Compound & Space group & Case & Method & Remark & DOS near E_F (about ±0.4 eV) [states/eV per atom] \\
\hline
Fe2TeO6 & P42/mnm & no spin & DFT-LDA & - & 0.705 \\
tetragonal Ba2TaSnO6 & P4/mmm & biaxially strained by +4.5% in the (001) plane, cell otherwise fixed & DFT (PBE) & doubtful & 0.162 \\
monoclinic CoNi2Al3 & C2/m & - & LAK & - & 0.598 \\
Ge2SbTe2I3 & Cmcm & - & DFT-LDA & - & 0.162 \\